HSE06 ΔSCF on r²SCAN+rVV10 geometries predicts that a surface Hf atom (bonded to 6 O and H; 1.6 Å below the adsorbate-free surface's top heavy atom) beside reacted SiH3Cl (split into SiH3 (on Hf and O) and Cl (on Hf)) on (-111)-oriented monoclinic HfO2 after surface hydroxylation (2.3 × 10¹⁴ terminal and 2.3 × 10¹⁴ bridging OH groups/cm²) (coverage 0.76 per nm²) (remark: its lab check passed, but had no case like this; its calibration, in a metal, may not carry over; other products may be lower; less sure for a transition metal in a compound) has a core-level Hf 4f7/2 binding energy (from the vacuum level of the adsorbate-free surface, calibrated to one measured line) of 21.51 eV.